Calculated properties

Within PET-OMat-S+D3(BJ) (machine-learned potential), a chlorine dopant on a sulfur site (Cl_S) in ordered HfSiSe₀.₅S₀.₅ (space group P4mm, tetragonal) (on 1 of 4 sublattice sites) is found to have a ΔE_sub of 0.62 eV.

Within r²SCAN, a titanium dopant on a zirconium site (Ti_Zr) in F₂SeZr (space group P4/mmm, tetragonal) (on 1 of 8 sublattice sites) is found to have a ΔE_sub of 1.37 eV.

Cd substituting for Na (site 4 of 6) in Na3WN3 (space group Cc) (1 in 12) was studied in LAK (remark: doubtful: it includes the strain energy of another functional's geometry), where its ΔE_sub equals 2.04 eV.

A germanium dopant on a silicon site (Ge_Si) in Sb₂SiZn (space group R3m, rhombohedral) (on 1 of 13 sublattice sites) was studied in PBEsol, where its ΔE_sub equals -0.24 eV.